Calculated properties

Hf₃Zr₃C₂N₄ (Pm) by optB88-vdW (remark: doubtful: it includes the strain energy of another functional's geometry) -> heat of formation -1.75 eV/atom
LuOs₂Si₂ (I4/mmm) by PET-MAD-S 1.6 (machine-learned potential) -> heat of formation -0.72 eV/atom
gallium monoarsenide (R-3m) by r2SCAN -> lattice parameter a 4.009 angstrom, unit cell dimension c 19.90 angstrom, ρ 5.202 g/cm³, mean nearest-neighbor separation 2.454 angstrom, minimum distance between any two atoms 2.446 angstrom [experiment: GaAs (cubic, F-43m): density = 5.32 g/cm³ (298 K)]
(0001) hexagonal germanium(IV) oxide surface, 5.6 Å thick by LDA -> mean nearest-neighbor separation 1.712 angstrom, film thickness t from the outermost nuclear positions 4.405 angstrom, minimum distance between any two atoms 1.650 angstrom
MgCdZnTe₃ (P3m1), point defect Cdᵢ[0], vs. pure elements, 24 atoms/cell by LDA (remark: doubtful: it includes the strain energy of another functional's geometry) -> formation energy 1.68 eV
ordered CdAs₁.₅P₀.₅ (C2) by LDA -> average volume per atom 23.3 Å^3/atom
ordered In₀.₈Ga₀.₂P (Cm) by optB88-vdW -> calculated largest energy gap near the Fermi level 0.489 eV, calculated E_LUMO − E_HOMO 0.489 eV [experiment: In0.8Ga0.2P (alloy, F-43m): band gap = 1.54 eV (single crystal, 300 K, direct, absorption)]
MnCoSb6 (C2/m), neutral Mn vacancy, 32-atom cell, from the pure elements by r2SCAN (remark: doubtful: it includes the strain energy of another functional's geometry) -> formation energy 1.25 eV
In₆P₄SbAs (Pm), point defect V(In)[0] (site 1 of 6), supercell size: 24 atoms by PBEsol -> average displacement of first-nearest-neighbor atoms away from the defect site -0.167 angstrom, maximum atomic displacement in the host lattice 0.245 angstrom
CoNi₂S₄ (I4₁/amd), point defect Coᵢ[0], vs. pure elements, 28 atoms/cell by LDA (remark: doubtful: it includes the strain energy of another functional's geometry) -> formation energy -0.03 eV
(100) Ca₄PSbO surface (I4mm), 4.5 Å thick by PBEsol -> electron affinity χ 1.62 eV
Mg₃Cd₅Zn₂S₆Se₄ (P1) by r2SCAN -> ρ 4.310 g/cm³, mean nearest-neighbor separation 2.458 angstrom, lattice parameter a 7.080 angstrom, b-axis lattice constant 7.083 angstrom, unit cell dimension c 10.96 angstrom, avg. distance from Cd to its 4 NNs 2.598 angstrom